First-principles data

orthorhombic K3Y(BO3)2 (Pnnm, No. 58), electrons | r2SCAN + spin-orbit coupling | S (600 K, doping 1e+18 cm⁻³) -513 μV/K | S (600 K, doping 1e+19 cm⁻³) -317 μV/K | S (600 K, doping 1e+20 cm⁻³) -139 μV/K